Computed values

Crystal  Space group  Case  Functional  Mean isomer shift against Ru metal [mm/s]
Fe2Ru3Ir7  No. 69  99Ru Mössbauer resonance  r2SCAN  -0.17
Hf5TaRu4  No. 123  99Ru Mössbauer resonance  r2SCAN  -0.09
V2Ru5GaB2  No. 127  99Ru Mössbauer resonance  r2SCAN  -0.20
Zr4Ru7Si6  Im-3m  99Ru Mössbauer spectrum  r2SCAN  -0.18
CaLaRu2Si4  Pm  99Ru Mössbauer spectrum  r2SCAN  -0.26
Sc5Ru4Ir  No. 123  99Ru Mössbauer resonance  r2SCAN  -0.12
MnRu5  P-62m  99Ru Mössbauer spectrum  r2SCAN  0.04
Hf2Ru3Si4  No. 15  99Ru Mössbauer resonance  r2SCAN  -0.35
ScTi2Ru3  No. 123  99Ru Mössbauer resonance  r2SCAN  -0.01
Sc3V3Ru10B4  No. 38  99Ru Mössbauer resonance  r2SCAN  -0.09
Y2ThRu3  No. 164  99Ru Mössbauer resonance  r2SCAN  -0.19
La3YRu8P8  No. 123  99Ru Mössbauer resonance  r2SCAN  -0.41
ScHf2Ru4Al  No. 166  99Ru Mössbauer resonance  r2SCAN  -0.21
HfV2Ru5B2  No. 127  99Ru Mössbauer resonance  r2SCAN  -0.13
VRu3  No. 25  99Ru Mössbauer resonance  r2SCAN  0.08
Ru3Rh5  No. 25  99Ru Mössbauer resonance  r2SCAN  -0.01
NbRu6Ga5  Cmmm  99Ru Mössbauer spectrum  r2SCAN  -0.51
Sc2Ru3Sn  No. 65  99Ru Mössbauer resonance  r2SCAN  -0.40
CoRu5Al6  Immm  99Ru Mössbauer spectrum  r2SCAN  -0.37
ScTa2Ru5B2  Cmmm  99Ru Mössbauer spectrum  r2SCAN  -0.13
HfV4Ru5  P4/mmm  99Ru Mössbauer spectrum  r2SCAN  0.07
ScTa4Ru5  No. 123  99Ru Mössbauer resonance  r2SCAN  -0.03
YHf3Ru4  No. 166  99Ru Mössbauer resonance  r2SCAN  -0.12
ordered Zr2.5Ti0.5Ru2  No. 123  99Ru Mössbauer resonance  r2SCAN  -0.04